DFT results

We ran r2SCAN on the Mg-Ru-Zn compound Mg₂RuZn₃ in R3̄m and found that its interband ε2 (3 eV) is 19 and its interband ε2 (5 eV) is 8.1.
When Sr₂Ca₄As₃F₂ in I4/mmm is calculated with r2SCAN, the interband ε2 (0.5 eV) is 6.6, the interband ε2 (0.75 eV) is 1.4, the interband ε2 (1 eV) is 2.9, the interband ε2 (1.25 eV) is 4.3, the interband ε2 (1.5 eV) is 1.8 and the interband ε2 (2 eV) is 1.6.
We ran r2SCAN on the Ni-Pd-Pt compound NiPd₂Pt₂ in I4/mmm and found that its interband ε2 (3 eV) is 11 and its interband ε2 (5 eV) is 4.7.
When the Mg-Au-In compound Mg₆AuIn in P6̄m2 is calculated with r2SCAN, the interband ε2 (3 eV) is 7.8 and the interband ε2 (5 eV) is 1.6.